Simulation summary

compound	symmetry	case	method	remark	result	experiment
YNi₂B₂ (yttrium nickel boride)	Fddd	+1% uniaxial strain along [001]	r²SCAN	-	density of states within about 0.2 eV of the Fermi level 0.529 states/eV per atom; energy relative to the unstrained cell 0.517 meV/atom; uniaxial stress, positive in tension 1.058 GPa	-
Y-Ni-Cd compound YNi₂Cd	P6₃/mmc	-	SCAN+rVV10	doubtful: it includes the strain energy of another functional's geometry	formation energy -0.26 eV/atom	-
YGaN₂ (yttrium gallium nitride)	R-3m	-	SevenNet-0 (machine-learned potential)	-	elastic constant C44 57.17 GPa; Poisson's ratio (Hill average) 0.413; longitudinal speed of sound in a polycrystal 5.815 km/s; transverse speed of sound in a polycrystal 2.242 km/s; elastic Debye temperature 328.5 K	-
La2Co17	R-3m	-	GGA-PBEsol	without LO-TO splitting	highest zone-center phonon 320 cm-1	-
NpP (neptunium monophosphide)	P6₃/mmc	-	GGA-PBEsol	-	volume 21.2 Å³/atom	-
Cs₂SrZn₂S₄ (cesium strontium zinc sulfide)	C2/m	-	MVS	doubtful	hole mass (harmonic mean over directions) 1.009 m_e	-
Ca-Mg-Al compound Ca₅Mg₄Al	P4/mmm	-	r2SCAN-L	-	formation energy -0.11 eV/atom	-
SnTi₂Se₆ (tin titanium selenide)	C2/m	-	HSE06+D3(BJ)	-	theoretical smallest direct gap 0.848 eV	-
Cs₃NaPd₂H₄ (cesium sodium palladium hydride)	Amm2	-	GGA-PBEsol	-	electron effective mass 0.29 m_e	-
Sc₂CdGeO₅	P3m1	-	rev-vdW-DF2	-	hole mass (harmonic mean over directions) 2.044 m_e; median energy of the optical transitions 5.697 eV	-
Mo₃RuCN	Imm2	+1% uniaxial strain along [100]	r²SCAN	-	lattice constant a 4.208 Å; lattice constant b 4.183 Å; lattice constant c 8.231 Å; density 9.511 g/cm³; mean distance to the nearest neighbour 2.097 Å; shortest distance from Ru to its first shell of neighbours 2.117 Å	-
kesterite-type Cu₂ZnGeTe₄	-	-	PET-OMAD-S (machine-learned potential)	-	volume 26.8 Å³/atom	-
bcc argon	Im-3m	-	LDA	-	electron effective mass 0.50 m_e	Ar (solid, Fm-3m): electron mass = 0.45 m_e (from Wannier series of methyl iodide impurity, impurity absorption spectra)
InGaS₃ (indium gallium sulfide)	P6₁	at 1.5 GPa	PET-OMAD-S (machine-learned potential)	-	volume 22.2 Å³/atom	-
GaBN2	P3m1	-1% biaxial strain in the (0001) plane	GGA-PBEsol	-	lattice constant a 2.845 Å; lattice constant c 4.799 Å; density 5.359 g/cm³; mean distance to the nearest neighbour 1.645 Å; shortest distance from N to its first shell of neighbours 1.505 Å; longest distance from N to its first shell of neighbours 1.924 Å	-
Ba₂AlGaSn₂H₂	P3m1	+2.25% uniaxial strain along [0001]	GGA-PBEsol	-	volume 23.7 Å³/atom	-
Ta-Ni compound TaNi₇	C2/m	-	GGA-PBEsol	-	density of states within about 0.2 eV of the Fermi level 1.317 states/eV per atom; spin polarisation near the Fermi level -10.35 %; largest spin moment on one atom 0.111 μB	-
Mg2HfAu2Ga2	R-3m	-	r²SCAN	-	density of states within about 0.2 eV of the Fermi level 0.354 states/eV per atom	-
Mg₅Ni₃O₈ (magnesium nickel oxide)	R-3m	spins 120° order	LDA	-	theoretical smallest direct gap 0.795 eV	-
TaSn₃SSe₇	P3m1	-0.5% biaxial strain in the (0001) plane	rVV10	-	density of states within about 0.4 eV of the Fermi level 0.257 states/eV per atom; energy relative to the unstrained cell 0.448 meV/atom; mean in-plane stress, positive in tension -0.600 GPa	-
Fe-Ga compound Fe₇Ga	I4/mmm	-	r²SCAN	-	density of states within about 0.2 eV of the Fermi level 0.520 states/eV per atom; spin polarisation near the Fermi level -39.95 %; largest spin moment on one atom 2.650 μB	-
Hf-Pt-Al compound HfPt₆Al	Amm2	-	MACE-MPA-0 (machine-learned potential)	-	shear modulus (Hill average) 87.59 GPa; Young's modulus (Hill average) 234.3 GPa; Poisson's ratio (Hill average) 0.338; longitudinal speed of sound in a polycrystal 4.435 km/s; transverse speed of sound in a polycrystal 2.196 km/s; elastic Debye temperature 292.9 K	-
Sr₂RhCdN (strontium rhodium cadmium nitride)	P4/mmm	+2% uniaxial strain along [001], other dimensions held	revTPSS	-	density of states within about 0.2 eV of the Fermi level 0.420 states/eV per atom	-
L12 PtCu₃	-	+1% biaxial strain in the (110) plane	r²SCAN	-	volume 12.6 Å³/atom	-
Pr-Ni compound PrNi₅	P6/mmm	+2.4% biaxial strain in the (0001) plane, other dimensions held	GGA-PBEsol	doubtful	magnetic moment 0.05 μB/atom	-
In₆N₄PAs	P3m1	-	SevenNet-0 (machine-learned potential)	-	shear modulus (Hill average) 9.30 GPa; Young's modulus (Hill average) 26.83 GPa; elastic constant C11 112.3 GPa; elastic constant C12 66.87 GPa; elastic constant C13 59.10 GPa; elastic constant C33 113.9 GPa	-
AgNCO	Cm	-	LDA	-	electron effective mass 1.08 m_e	-
Pd-Ag-Sn compound PdAg₂Sn₄	C2/m	-	optB88-vdW	doubtful: it includes the strain energy of another functional's geometry	formation energy -0.12 eV/atom	-
Nb₂TaVSi₄Sb₄	I4mm	-	r²SCAN	-	volume 17.8 Å³/atom	-
Na₂MgHgF₆ (sodium magnesium mercury fluoride)	R3	R3 order with 46% unlike pairs	GGA-PBEsol	-	formation energy -2.56 eV/atom	-
CuSiAsS	R3m	-	MACE-MPA-0+D3(BJ) (machine-learned potential)	-	formation energy -0.31 eV/atom	-
Zn₂CdTe₃ (zinc cadmium telluride)	Cmc2₁	-	HSE	-	theoretical smallest direct gap 1.931 eV	-